Calculated properties

Compound & Symmetry & Theory & Remark & Formation energy [eV atom⁻¹] \\
\hline
LaNi$_3$Zn$_2$ & #65 & HSE & - & -0.3 \\
Ta$_2$Ru$_2$VN$_5$ & #187 & SCAN & doubtful: it includes the strain energy of another functional's geometry & -0.4 \\
Y$_2$SiSe & #141 & SCAN+rVV10 & doubtful: it includes the strain energy of another functional's geometry & -1.5 \\
ZnSiN2 & I-42d & PET-MAD-S 1.6+D3(BJ) (machine-learned potential) & - & -1.0 \\